First-principles data

Calculations on iridium diffusing interstitially in Ta in Im-3m with optB86b-vdW on r²SCAN geometries (remark: not checked against measurements) yield a solution energy at the highest saddle (against bulk Ir) of 2.98 eV.